Calculated properties

- rhombohedral OsThH₆ (space group R3̄m, #166), under biaxial strain of +3% in the (101̄0) plane, other dimensions fixed: MACE-MPA-0+D3(BJ) (machine-learned potential) strain energy E_s 12.23 meV/atom, average in-plane stress (tensile positive) 7.131 GPa
- Mg3Hg2ZnS6 (space group P3m1): HISS+SOC mean atomic volume 22.9 Å³/atom